1. MgCdSeTe (Cc), Vac_Se^0 center, 32-atom supercell: DD-RSH-CAM computed width of the largest electronic gap close to EF 2.542 eV, computed electronic gap between occupied and empty levels 2.542 eV
2. LiBiZr2O6 (R3), F_O center (site 2 of 2), dopant: F, 8.33%: HSE06 computed width of the largest electronic gap close to EF 1.946 eV, computed electronic gap between occupied and empty levels 1.230 eV, net μ_spin per cell 1 Bohr magnetons, largest atomic spin magnetic moment 0.194 Bohr magnetons